Formula  Symmetry  System  Functional  Remark  Result  experiment
Hg2As3I  C2/c, monoclinic  -  HSE  -  theoretical least direct gap 1.47 eV  -
Ca3PdO4  Cmmm, orthorhombic  -  r2SCAN+rVV10  -  volume 13.4 Å³ per atom  -
Ba2P7Br  P2_1/m, monoclinic  -  r2SCAN+rVV10  -  net moment 0.00 μB per atom  -
Ba2AgF7  P-1, triclinic  -  r2SCAN+rVV10  -  density 5.39 g/cm³; energy above competing phases 42 meV/atom; cohesive energy 4.39 eV/atom  -
SrCd6Bi  P4/mmm, tetragonal  wavelength: 633, thickness: 10  PBE, from the optical spectrum  -  plasma energy of the free electrons 5.93 eV  -
PtTeSe  P-3m1, trigonal  -  r2SCAN+D4  -  energy of formation -0.41 eV per atom  -
TlLaTe2  R-3m, rhombohedral  -  evGW0 from PBE  -  least direct gap by evGW0 2.83 eV  -
LiIO3 (lithium iodate)  Pna2_1, orthorhombic  -  HSE  -  theoretical band gap 5.28 eV  LiIO3 (P63): band gap = 4.0 eV (298 K)
CuBe  Cmcm  -  PBEsol with the coupling to phonons  -  Sommerfeld coefficient γ 1.52 mJ/(mol K²)  -
AgCuI2  P-4m2  -  r²SCAN  -  volume 31.2 Å³ per atom  -
Ag(NH3)Br  P2_1/m, monoclinic  -  r2SCAN+D4  -  energy of formation -0.42 eV per atom  -
MnP-type WP  Pnma  -  isotropic Eliashberg theory in PBEsol  -  superconducting temperature by isotropic Eliashberg theory 0.7 K  superconducting temperature = 1.01 K (B31)
spinel CuIn5S8  -  -  r²SCAN  -  static permittivity 13.2  -
Cs2S3O6  C2/c, monoclinic  -  r2SCAN+rVV10  -  net moment 0.00 μB per atom  -
SrCa  Pm-3m, cubic  -  r²SCAN  the magnetic order is undecided  net moment 0.17 μB per atom  -
Li5Pt2  P4/mbm, tetragonal  -  r2SCAN+rVV10  -  net moment 0.00 μB per atom  -
wurtzite zinc(II) sulfide  P6_3mc, hexagonal  -  HSE  -  theoretical least direct gap 3.44 eV  band gap = 3.91 eV (2H, 2 K, gap at Gamma)
CaMg2Bi2  P6_3/mmc, hexagonal  -  r²SCAN  -  electronic permittivity 11.13  -
Zr3InN  Cmcm, orthorhombic  wavelength: 633, thickness: 10  PBEsol, for the best-conducting or the mean polarisation  above a zero of ε1 at 1.33 eV that is too damped to count  energy of the lowest plasmon for the best-conducting or the mean polarisation 15.15 eV  -
PdGeS3  Pmma, orthorhombic  -  r2SCAN+rVV10  -  hole mass in the lightest direction 0.39 mₑ; hole mass in the heaviest direction 1.97 mₑ; density-of-states mass of the holes 0.94 mₑ; holes' distance to the next band at their edge 0.50 eV; holes' least distance to the next band, among the states near their edge 0.38 eV; distance from the holes' edge to the other spin's 0.00 eV  -
LiC8  R3m, rhombohedral  -  r2SCAN+rVV10  -  width of the clear window above the lowest plasmon 0.99 eV; width of the hyperbolic range of photon energy 1.89 eV; chroma C* 69; lightness L* 81; redness a* -16; yellowness b* 67  -
TlAg3S2  C2/m, monoclinic  -  r2SCAN, of the electrons alone, at long wavelengths  -  refractive index 3.089; birefringence 0.233  -
Li2LaIn  Fm-3m, cubic  -  r2SCAN, quasi-harmonic to first order  -  mean linear thermal expansion at 300 K by r2SCAN 20.2 10⁻⁶/K; mean Grüneisen parameter at 300 K by r2SCAN 1.43; thermal pressure coefficient at 300 K by r2SCAN 2.39 MPa/K  -
KSb2  C2/m, monoclinic  -  r2SCAN+rVV10  -  theoretical band gap 0.48 eV  -